Computed values

Q: What does WC give for VCrGe2O8 in #44 (remark: doubtful: it includes the strain energy of another functional's geometry)?
A: The mixing energy relative to CrGeO4 and VGeO4 in the I41md structure is -3.668 meV atom⁻¹.